## potassium strontium cadmium sulfide (K2SrCd2S4) [C2/m]
DFT-r2SCAN results
V/N: 27.7 Å³/atom

## In2AlPAs2 [P3m1]
DFT-HSE06 results
computed band gap E_g: 1.29 eV

## GaAl3AsSb3 [Amm2], under 4 GPa
DFT-HSE06 results
computed band gap E_g: 0.66 eV

## Ta-Cu-Al compound TaCu5Al4 [P4/mmm]
DFT-r2SCAN results
V/N: 13.3 Å³/atom

## thorium osmium hydride (ThOsH6) [R-3m], under 6 GPa
DFT-HSE06 results
remark: without LO-TO splitting
ω_max(Γ): 2161 cm-1

## magnesium copper phosphide (MgCuP) [F-43m]
DFT-PBEsol results
remark: doubtful
ε(0): 18.4

## W2CSi [Pmm2]
DFT-PBEsol results
frequency of the lowest Γ-point optical mode (negative values denote imaginary frequencies): 106.6 cm-1

## TiNb3Pd8 [Immm]
DFT-r2SCAN results
density: 10.35 g/cm^3
mean nearest-neighbor separation: 2.724 angstrom
lattice parameter a: 4.733 angstrom
lattice parameter b: 8.439 angstrom
cell parameter along the c axis: 9.464 angstrom
Nb–neighbour distance averaged over the 10 closest atoms: 2.757 angstrom

## Mo-Ni compound MoNi2 [P6/mmm]
DFT-r2SCAN results
lattice parameter a: 4.069 angstrom
cell parameter along the c axis: 2.513 angstrom
density: 9.832 g/cm^3
mean nearest-neighbor separation: 2.404 angstrom

## Cd2Zn3Se5 [I-4m2]
DFT-r2SCAN results
computed band gap E_g: 1.39 eV

## indium niobium sulfide (In3NbS4) [I-43m]
PBEsol+DMFT results
long-time d-shell moment in the paramagnet (maximum over sites): 0.000 μ_B
max. d-shell μ_inst: 1.661 μ_B

## In4Sn2SeS [I-4]
r²SCAN+rVV10 results
computed band gap E_g: 0.00 eV

## Mn4Al3Si [P4/mmm], +0.75% biaxial strain in the (001) plane
DFT (LDA) results
D(E) averaged from about 0.2 eV below to about 0.2 eV above E_F: 0.966 states/eV per atom
spin polarization near the Fermi level: -50.67 %
largest single-site spin moment (m_max): 1.806 μ_B

## Ca-Mg-Y-Zn compound CaMgYZn [P4mm]
PET-OMat-S (machine-learned potential) results
remark: doubtful: it relaxed to a cell whose proportions differ from the given one's by over 8%
bulk modulus B_0: 35 GPa

## sodium tin phosphide (NaSnP) [P6_3mc]
r²SCAN+D3(BJ) results
V/N: 24.8 Å³/atom

## AgIn2AsTe2 [I-4m2]
PET-MAD-S 1.6 (machine-learned potential) results
formation energy per atom: -0.37 eV per atom

## Li2ZnGeTe4 [I-4]
PET-OMat-S (machine-learned potential) results
remark: without LO-TO splitting
ω_max(Γ): 318 cm-1

## zirconium nickel silicide (ZrNi2Si2) [I4/mmm], -2.25% biaxial strain parallel to (110)
DFT-HSE06 results
computed band gap E_g: 0.00 eV

## sodium magnesium aluminum selenide (NaMg2AlSe4) [I-42m]
DFT-r2SCAN results
lattice thermal conductivity (κ_xx + κ_yy + κ_zz)/3 at 300 K: 4.804 W/(m·K)
basal-plane (⊥ c) lattice thermal conductivity at T = 300 K: 4.875 W/(m·K)
lattice thermal conductivity κ_L along c at 300 K: 4.662 W/(m·K)
average κ_L at 300 K (isotopically pure): 4.924 W/(m·K)

## Pb4Se2STe [Cm]
DFT-HSE06 results
computed band gap E_g: 0.92 eV

## MgAuP [P4/nmm]
DFT-HSE06 results
D(E) averaged from about 0.2 eV below to about 0.2 eV above E_F: 0.028 states/eV per atom

## Zr3Al3Si2C4 [P-3m1]
DFT-r2SCAN results
formation energy per atom: -0.32 eV per atom

## Pt-Zn-Ga compound Pt2ZnGa2 [P-3m1]
DFT-PBEsol results
elastic stiffness constant C33: 262.9 GPa
elastic stiffness constant C44: 47.86 GPa
direction-averaged Drude plasma frequency: 6.470 eV
ω_p (basal plane): 6.828 eV
Drude ħω_p (c-axis component): 5.685 eV
mean ρ_0 × λ over crystal directions: 11.27 10⁻¹⁶ Ω m²

## Ba2CuSeO6 [Fm-3m]
DFT-PBEsol results
D(E) averaged from about 0.2 eV below to about 0.2 eV above E_F: 0.298 states/eV per atom
spin polarization near the Fermi level: -73.30 %
largest single-site spin moment (m_max): 0.550 μ_B

## SrPdF6 [R-3]
DFT-r2SCAN results
remark: without LO-TO splitting
ω_max(Γ): 590 cm-1

## Zr-Cu-In compound ZrCuIn [P6_3mc]
SevenNet-l3i5 (machine-learned potential) results
remark: doubtful: it relaxed to a cell whose proportions differ from the given one's by over 8%
bulk modulus B_0: 101 GPa

## GeSe2 [Fdd2]
DFT-r2SCAN results
V/N: 28.2 Å³/atom

## Ga2In2As3Sb [Fmm2]
HISS results
harmonic mean of the directional hole effective masses: 0.112 mₑ

## CsGeTlCl6 [P312]
GW (G₀W₀@HSE06) results
computed band gap E_g: 3.86 eV

## Mg-Zn-Ga-Al compound Mg3ZnGa2Al3 [P-62m]
rev-vdW-DF2 results
D(E) averaged from about 0.2 eV below to about 0.2 eV above E_F: 0.321 states/eV per atom

## Ba-Sr-Ca-Zn compound Ba6Sr2CaZn3 [Cmm2]
WC results
D(E) averaged from about 0.4 eV below to about 0.4 eV above E_F: 1.196 states/eV per atom

## Y2AlInO6 [P21/c], on the lattice of Sc2AlInO6
DFT-r2SCAN results
remark: without LO-TO splitting
ω_max(Γ): 771 cm-1